formula  case  method  remark  largest absolute difference between a cell angle and 90° [degrees]
perovskite-phase CaTiO3 with Sr occupying 4 of the Ca sites and Zr occupying 4 of the Ti sites in 8 formula units  single SQS, zero stress, space group P1, pseudocubic axes with a ≤ b ≤ c  LDA  not checked against measurements; the perovskite cell's tilts and polarity may come from its cation order  0.1